DFT results

compound; space group; system; functional; remark; result; experiment
cyclo[CH(SiH₃)CHCHCHCH]* + * → cyclo[CH(SiH₂)CHCHCHCH]* + H* on CoSi(100) (Co/Si-terminated); -; -; r²SCAN+rVV10//rev-vdW-DF2; "the same calculation in rev-vdW-DF2 missed its lab check; the barrier may be too low, as DFT didn't follow the whole path; it probably has a faster way to split; the slab's lower magnetic state isn't used"; "reaction barrier measured from the adsorbed reactant 0.18 eV; apparent activation energy relative to the gas-phase reactant -2.24 eV"; -
Si-I; -; interstitial Zr, charge-state-specific ground-state geometry; DD-r²SCAN; the spin is unsure; "(2+/+) level relative to the valence band maximum 0.21 eV; pressure coefficient of ε(+2/+1) − E_V -13 meV/GPa; pressure derivative of the (+2/+1) level depth below the conduction-band minimum -4 meV/GPa"; Si (Fd-3m): defect level above the valence band = 0.32 eV (for Zr, double donor, interstitial, activation energy)
two-atom system of uncharged Br and Tc in free space; -; lowest state found, head-on (180° c.m. scattering), c.m. energies; scalar-relativistic r²SCAN; "not checked against measurements; r2SCAN's free Tc atom has a configuration that isn't the lowest in CCSD(T)"; "distance of closest approach at 1 eV 1.829 Å; distance of closest approach at 3 eV 1.756 Å; distance of closest approach at 10 eV 1.605 Å; distance of closest approach at 30 eV 1.396 Å; distance of closest approach at 100 eV 1.131 Å"; -
gas-phase dissociative electron attachment e⁻ + IrCp(C2Me2)(CO) → Ir(C2Me2)(CO)⁻ + Cp; -; C2Me2: 2-butyne; r²SCAN-D4//ωB97X-D3(BJ); not checked against measurements; reaction threshold energy from thermochemistry at 0 K 1.88 eV; -
gas-phase reaction Ti(C5Me5)(OMe)3 → Ti(C5Me5)(OMe)2 + OMe; -; -; a collision-limit estimate on PBE0-D3(BJ); not checked against measurements; "log10(k∞,max/s⁻¹) at 200 °C -17.6; log10(k∞,max/s⁻¹) at 300 °C -11.1; log10(k∞,max/s⁻¹) at 400 °C -6.6"; -
an isolated pair of neutral Ru and Re atoms; -; lowest electronic state found, head-on collision, by centre-of-mass energy; scalar-relativistic ωB97M-V; not checked against measurements; "distance of closest approach at 300 eV 0.947 Å; distance of closest approach at 1000 eV 0.721 Å; distance of closest approach at 3000 eV 0.531 Å"; -
the Al-terminated θ-CuAl2(110) / 8.2 H atoms per nm² / Al2-terminated θ-CuAl2(110) junction; -; listed from the bottom up, close-packed rows parallel; PBEsol + Landauer transport; "the same calculation in r2SCAN missed its lab check on sharp joins of pure metals; an idealized interface"; "RA product 0.611 fΩ m²; electron reflection coefficient R (mean) 36.0 %; Landauer conductance per unit cross-sectional area 0.5904 ×10¹⁵ S/m²"; -
interstitial B at the coincidence interface of RuAl(110) with Ta-terminated WC-type TaN(0001); -; one solute atom per 1.51 nm², matched at 6:10 surface cells, rotated by 24.7°, TaN strained by 1.6% and -0.5%; RPBE; "the same calculation in r2SCAN missed its lab check; an idealized interface, with no sites tried inside the TaN; the conductor would break within itself first"; Rice-Wang ΔW_sep per solute, solute retained on the cleaved RuAl surface (< 0 embrittling) -0.27 eV; -
amorphous SiO₂ with a methylated surface, used as a model of SiOCH, having 2.8 Si-CH₃ and 1.4 OH per square nanometer; -; "reaction [CH3O3S]* + Ru(tmm)(CO)3 → [CH3O3S]Ru(tmm)(CO)2* + CO (Ru(tmm)(CO)3 = tricarbonyl(trimethylenemethane)ruthenium) at a full inhibitor layer of methanesulfonic acid (bound by MeSO3H + OH* → CH3SO3* + H2O; 0.7 per nm²), surface cell area 1.45 nm², p = 10 Pa"; transition-state theory on rev-vdW-DF2//r²SCAN+rVV10; "not checked against measurements; an unconfirmed saddle; one patch of a glass that a learned potential made; the slab may have a lower form; with estimated vibrations"; "log10 of the net rate per site in s⁻¹ at 150 °C, ignoring competing reactions -19.2; log10 of the net rate per site in s⁻¹ at 250 °C, ignoring competing reactions -15.7; log10 of the net rate per site in s⁻¹ at 350 °C, ignoring competing reactions -13.2"; -
GeH₄ adsorbed on the clean NiSi(010) surface, indexed in the Pnma setting with b shortest; -; 0.89 intact molecules per nm²; r²SCAN+rVV10; "partly dissociated, with a bond stretched by over 18%; the thin slab distorts; the surface is metastable, as it has a lower form; at best metastable, as a reacted form is lower in r2SCAN+rVV10"; "shortest Ge-Ni bond length between adsorbate and surface 2.35 Å; shortest H-Ni bond length between adsorbate and surface 1.55 Å; largest-magnitude change in Ge-H bond length on adsorption (signed) 0.314 Å"; -
gaseous HfI(NMe2)3; -; name: tris(dimethylamido)iodohafnium; r²SCAN-D4//ωB97X-D3(BJ); "not checked against measurements; the ion is at best metastable; a dipole-bound anion wouldn't show in this basis"; adiabatic electron affinity E_ea -0.14 eV; -
gas-phase reaction InCp + H2O → In(OH) + CpH; -; -; r²SCAN-D4//PBE0-D3(BJ); not checked against measurements; ΔrH(298 K) 70.0 kJ mol⁻¹; -
L12 TiRh₃; -; relaxed using the r2SCAN functional; r²SCAN + SOC + Boltzmann transport with a constant mean free path; the same calculation in r2SCAN missed its lab check; normal Hall coefficient at 295 K (low field, negative for n-type conduction) 1.40 ×10⁻¹⁰ m³/C; -
oxygen vacancy (V_O) close to the interface between amorphous HfO₂ and amorphous In₃GaZn₂O₈; -; 6.4 Å into the amorphous In3GaZn2O8 from interface 1, total charge +2, reaction: H in the O vacancy + H on a nearby anion → the vacancy + H2; r²SCAN; "one path at one site in one model; an end point may not be fully relaxed; not checked against measurements"; E_a,rev 0.74 eV; -
MgO(111) after surface hydroxylation, with 13.1 OH/nm² in bridging positions; -; "surface O atom (bonded to H, and to Si of the adsorbate; donating an H bond to O; 0.8 Å above the adsorbate-free surface's top heavy atom) beside intact adsorbed SiCl4, surface concentration Γ = 1.09 nm⁻²"; r²SCAN+rVV10; a bond of the surface opens; "O–H bond length 1.00 Å; O(surface)-Si(adsorbate) bond distance 1.68 Å; H-bond distance between its own H and the accepting O atom 1.75 Å"; -
Cu; Fm-3m; Cu migration by the vacancy mechanism, self-diffusion; optB86b-vdW on r²SCAN geometries; not checked against measurements; 3D migration barrier 0.73 eV; -
tetragonal P42/nmc ZrO₂ with Gd and Ta substituting 12.5% and 12.5% of the cations, respectively; -; zero pressure, one Zr₂₄Gd₄Ta₄O₆₄ SQS; HSE06 on r²SCAN+rVV10 geometries; "not checked against measurements; 4f levels left out"; computed E_gap (counting any defect levels) 5.40 eV; -
amorphous InGaZnO₄ surface with an OH density of 6.9 nm⁻²; -; "reaction [C6H6N]* + MoO2Cl2 → Cl* + [C6H6N]MoO2Cl at a full inhibitor layer of aniline (bound by aniline + OH* → C6H6N* + H2O; 4.3 per nm²), surface cell area 1.16 nm², p = 10 Pa"; transition-state theory on HSE06-D3(BJ)//r²SCAN+rVV10; "not checked against measurements; one patch of a glass that a learned potential made; the slab has a lower form; with estimated vibrations"; "Arrhenius activation energy for desorption of the gaseous product at 400 °C 0.82 eV; log10 of the desorption rate constant of the gaseous product in s⁻¹ at 400 °C 11.8"; -
two-atom system of uncharged Sn and Xe in free space; -; lowest-energy state found, with respect to the isolated atoms; scalar-relativistic Hartree-Fock; not checked against measurements; "pair interaction energy at an interatomic distance of 0.35 Å 9763.5 eV; pair interaction energy at an interatomic distance of 0.4 Å 6850.8 eV; pair interaction energy at an interatomic distance of 0.45 Å 4961.6 eV; pair interaction energy at an interatomic distance of 0.5 Å 3676.1 eV; pair interaction energy at an interatomic distance of 0.6 Å 2080.8 eV; pair interaction energy at an interatomic distance of 0.7 Å 1237.7 eV"; -
native oxide of tungsten, modeled as amorphous WO₃ with 4.1 OH per nm²; -; (ethylcyclopentadienyl)(pyrrolyl)ruthenium adsorbed, 1.46 nm² supercell; transition-state theory on r²SCAN+rVV10; "not checked against measurements; one patch of a glass that a learned potential made"; "activation energy for molecular desorption from the Arrhenius equation at 250 °C 1.40 eV; lg(A/s⁻¹) for desorption of the undissociated molecule, T = 250 °C 18.7; log10 of the rate constant for non-dissociative desorption in s⁻¹ at 150 °C 2.1; log10 of the rate constant for non-dissociative desorption in s⁻¹ at 250 °C 5.3; log10 of the rate constant for non-dissociative desorption in s⁻¹ at 350 °C 7.4; log10 of the rate constant for non-dissociative desorption in s⁻¹ at 450 °C 9.0"; -
non-crystalline In–Ga–Zn oxide with [In]:[Ga]:[Zn] = 1:3:2; -; "O atom (of a hydroxyl; neighbours Zn at 1.96 Å (which has 4 O), In at 2.11 Å (6 O); H at 0.985 Å; 0.98 Å from the defect) at an O vacancy holding two H (charge +2; as one H on metal and a hydroxyl; the missing O was bonded to 2 Ga and 1 Zn; nearest metals Ga at 1.7 Å, Zn at 1.9 Å, Ga at 2.5 Å, Ga at 3.1 Å and In at 3.5 Å)"; HSE06 on r²SCAN geometries; "such values missed their lab check; a learned potential made the glass"; "¹⁷O NMR quadrupolar coupling parameter C_Q -6.01 MHz; quadrupole asymmetry parameter η 0.79"; -
monoclinic HfZrO₄; Pc, monoclinic; defect pair of an Al-for-Zr substitution and an O monovacancy, polar orthorhombic phase, Hf and Zr in alternate (001) planes, charge +1, on the O site with 2 Zr at 2.04 to 2.16 Å and 1 Hf at 2.13 Å, atom: Al with 5 O at 1.82 to 1.95 Å, part of the defect; HSE06 ΔSCF on r²SCAN geometries; such values missed their lab check, which had only other elements; Al 2p core-level binding energy shift relative to substitutional Al on the Hf site in charge state -1 0.21 eV; -
gaseous GaMe2F; -; name: fluorodimethylgallium; ωB97M-V without VV10//ωB97X-D3(BJ); not checked against measurements; isotropic static electronic polarizability 7.94 Å3; -
non-crystalline In–Ga–Zn oxide with [In]:[Ga]:[Zn] = 1:2:1; -; "O atom (bonded to 2 In and 2 Ga; 2.61 Å from the defect) at an O vacancy holding one H (charge +1; as H on metal; the missing O was bonded to 3 In and 1 Ga; nearest metals In at 1.9 Å, In at 2.5 Å, In at 2.6 Å, Ga at 2.7 Å and Zn at 3.0 Å)"; r²SCAN; "not checked against measurements; a learned potential made the glass; includes a lasting rearrangement of the glass; without the cell's charged background, about 0.2 eV higher per unit of positive charge; with the core hole its sign may differ"; "initial-state O 1s binding energy relative to the average for oxygen in the defect-free film 0.99 eV; change in the atom's initial-state O 1s binding energy on introducing the defect 0.32 eV"; -